{"compound": "bixbyite indium sesquioxide", "system": "calcium-for-indium substitution, charge 0, spin 1/2, on the In site with 6 O at a mean 2.18 Å, about C1 symmetry, nucleus: In with 6 O at 2.13 to 2.20 Å, 2.16 Å from the atom with the most spin", "method": "DD-PBE0 on HSE06 geometries", "remark": "a lower, rearranged state exists", "e²Qq/h of ¹¹⁵In [MHz]": -82.9, "atomic spin population (Voronoi partitioning) [electrons]": -0.009}
{"compound": "InGaZnO₄ (IGZO)", "space_group": "P2/m", "system": "missing indium atom paired with a missing oxygen atom, Ga and Zn ordered in rows, charge 0, spin 1/2, on the In site with 6 O at a mean 2.19 Å and the O site with 3 In and 1 Zn at a mean 2.12 Å, about Cs symmetry, nucleus: In with 6 O at 2.12 to 2.28 Å, 3.99 Å from the atom with the most spin, mean of 2 alike", "method": "PBEsol on HSE06 geometries", "e²Qq/h of ¹¹⁵In [MHz]": -135, "atomic spin population (Voronoi partitioning) [electrons]": 0.000}